{"compound": "wurtzite AlN with 12.5% Sc on the cation sublattice", "system": "zero stress, one Al42Sc6N48 special quasirandom structure (SQS), single-domain", "method": "r2SCAN+rVV10", "elastic stiffness constant C11 [GPa]": 365, "elastic stiffness constant C12 [GPa]": 145, "elastic stiffness constant C13 [GPa]": 122, "elastic stiffness constant C33 [GPa]": 308, "elastic stiffness constant C44 [GPa]": 113}
{"compound": "gas-phase fragmentation of the Sn(O)H⁻ anion to O⁻ and neutral SnH", "method": "ωB97M-V//ωB97X-D3(BJ)", "remark": "not checked against measurements", "reaction energy for dissociation at 0 K [eV]": 4.34}
{"compound": "amorphous WO3 with 4.1 OH/nm² (model of the native oxide on W)", "system": "reaction OH* + BuSH → SBu* + H2O (BuSH = butanethiol), in-plane cell area 1.46 nm²", "method": "rev-vdW-DF2//r2SCAN+rVV10", "remark": "not checked against measurements; one patch of a glass that a learned potential made", "reaction energy between isolated reactants and isolated products [eV]": -0.10}
{"compound": "clean Al(111) surface after uptake of 10.9 S atoms/nm²", "system": "reaction H2S(g) → S(surface) + H2(g), 0.83 nm² slab cell", "method": "r2SCAN+rVV10", "remark": "this method missed its lab check; a rebuilt layer, which a real surface needn't reach", "average reaction energy from zero to this coverage [eV]": -1.76}
{"compound": "Si(111) with each topmost Si atom capped by a single H", "system": "band of the symmetric Mo-O stretch of O bonded to Mo (one mode per cell) at the reacting site after the step Si-H* + MoO2Cl2 → Si-MoO2Cl* + HCl, 1.2 nm² per periodic cell", "method": "rev-vdW-DF2", "remark": "the product may have lower forms", "harmonic vibrational frequency [cm-1]": 975}
{"compound": "gas-phase dissociative electron attachment e⁻ + RhCp(py) → Rh(py) + Cp⁻", "system": "py: pyridine", "method": "B2GP-PLYP-D3(BJ)//ωB97X-D3(BJ)", "remark": "not checked against measurements", "thermodynamic energy threshold E_thr at 0 K [eV]": 2.35}
{"compound": "reaction CH3C(O)OOH + [SiH(OH)(BH3)(SiH3)]⁻ → CH3COOH + [Si(OH)2(BH3)(SiH3)]⁻ in aqueous solution", "system": "solutes in molecular (undissociated) form, 1 M in pure water, implicit solvation only", "method": "ωB97M-V/SMD//B3LYP-D4", "remark": "checked against only a few measurements", "Gibbs free energy of reaction at 25 °C [kJ/mol]": -436.1, "Eel(products) − Eel(reactants) [kJ/mol]": -446.6}
{"compound": "the reaction Ni(tmeda)Cl2* → Ni(tmeda)Cl* + Cl* on Ni-terminated δ-Ni2Si(100) (axes b < a < c)", "system": "tmeda: tetramethylethylenediamine", "method": "harmonic transition-state theory on rev-vdW-DF2", "remark": "this method missed its lab check on barriers", "base-10 logarithm of the forward reaction rate constant in s⁻¹ at 200 °C": 10.1, "base-10 logarithm of the forward reaction rate constant in s⁻¹ at 300 °C": 10.7, "base-10 logarithm of the forward reaction rate constant in s⁻¹ at 400 °C": 11.2, "log10 of the backward rate constant in site⁻¹ s⁻¹ at 300 °C and unit coverages": -1.9, "base-10 logarithm of the reactive sticking coefficient at 300 °C": 0.0}
{"compound": "In-Ga-Zn oxide (amorphous, 4:2:3 metal atomic ratio)", "system": "O atom (bonded to 4 In; 4.00 Å from the defect) at an O vacancy holding two H (charge +2; as one H on metal and a hydroxyl; the missing O was bonded to 3 In and 1 Zn; nearest metals In at 2.0 Å, Zn at 2.1 Å, In at 2.3 Å, In at 2.7 Å and Ga at 3.1 Å)", "method": "r²SCAN", "remark": "such values missed their lab check; a learned potential made the glass", "¹⁷O NMR quadrupolar coupling parameter C_Q [MHz]": -3.46, "EFG tensor asymmetry": 0.15}
{"compound": "tetragonal P42/nmc phase of HfO2 in which zirconium replaces 50% of the cations and fills consecutive cation planes normal to the polar phase's a axis one at a time", "system": "Hf16Zr16O64 cell at its equilibrium lattice parameters", "method": "r2SCAN+rVV10", "shortest lattice parameter of the pseudocubic cell [Å]": 5.064, "second-longest pseudocubic lattice parameter [Å]": 5.064, "maximum pseudocubic lattice parameter [Å]": 5.188}
{"compound": "gas-phase dissociation SiF4(py) → SiF4 + pyridine", "system": "py: pyridine", "method": "r2SCAN-D4//ωB97X-D3(BJ)", "remark": "not checked against measurements", "ΔE_diss(0 K) [eV]": 0.43}
{"compound": "the aqueous equilibrium [NbO(OH)3(H2O)2] + C3H4O4 ⇌ [NbO(C3H2O4)(OH)(H2O)2] + 2 H2O", "system": "ligand, in any protonation state: malonate", "method": "ωB97M-V/SMD//B3LYP-D4 with 12 explicit outer waters plus a DLPNO-CCSD(T) correction found without them", "remark": "not checked against measurements, and ωB97M-V/SMD's mean absolute error on binding constants is 1.8 log units", "log10 equilibrium constant (25 °C)": 5.8}
{"compound": "isolated slab with 12 metal-atom layers built from bulk non-polar Pbcn Hf0.5Zr0.5O2 in the (011) orientation", "system": "bare slab with cations ordered in alternating Hf and Zr planes, Miller indices for a 4.9 × 5.7 × 5.2 Å cell", "method": "one-shot HSE06 on r2SCAN+rVV10 orbitals and geometries", "remark": "this method missed its lab check; the k-mesh can miss a band edge", "bulk-based ionization potential (IP) of the surface with higher E_vac [eV]": 8.80, "ionisation potential from the bulk valence band maximum at the lower-vacuum-level face [eV]": 8.41}
{"compound": "amorphous ternary oxide containing gallium and zinc in a mole ratio of 5 to 1", "system": "Ga atom (bonded to 4 O; 3.94 Å from the defect) at interstitial H (charge -1; as H on metal; nearest metals Zn at 1.7 Å, Ga at 1.7 Å, Zn at 3.1 Å, Ga at 3.2 Å and Zn at 3.2 Å)", "method": "r²SCAN", "remark": "such values missed their lab check; a learned potential made the glass; usually not the lowest form at this charge; includes a lasting rearrangement of the glass", "C_Q(⁷¹Ga) [MHz]": 15.7, "EFG tensor asymmetry": 0.46}
{"compound": "In2O3 (Ia-3) with Sn on 6.25% of the In sites (1.9×10²¹ cm⁻³)", "system": "periodic array of neutral dopants, site beside 6 O, at the undoped r2SCAN lattice, site symmetry -3, no spin-orbit coupling", "method": "TASK on r2SCAN geometries", "remark": "not checked against measurements; another form is close in energy, and other methods may prefer it", "doped-to-undoped band velocity ratio at the Fermi surface, corrected for supercell band folding": 1, "retained spectral weight (unfolded band, Fermi surface) [%]": 97, "Sn contribution to the band at the Fermi level [%]": 5.3, "replaced-atom character of the undoped band at the Fermi surface [%]": 3.4}
{"compound": "zinc-blende GaAs", "space_group": "F-43m", "system": "interstitial As, charge 0, spin 1/2, about Cs symmetry, nucleus: As with 4 Ga at 2.44 to 2.48 Å, 3.24 Å from the atom with the most spin, mean of 2 alike", "method": "PBEsol on HSE06 geometries", "remark": "the isotropic part lacks core polarization; in a test radical the isotropic part was over 25% off the all-electron value", "Fermi contact hyperfine constant of ⁷⁵As [MHz]": 135, "axial component T of the As-75 hyperfine tensor (A∥ = a_iso + 2T) [MHz]": 10.7}